Calculated properties

ordered Hf0.5Zr0.5As2 (Pmn2_1, #31) / PBE (remark: doubtful: it includes the strain energy of another functional's geometry) / formation energy: -0.78 eV per atom
ZrTi3O8 (C222), Ta substituting for Ti (site 1 of 2), 1 in 9 / MACE-MPA-0 (machine-learned potential) / substitution energy: 0.26 eV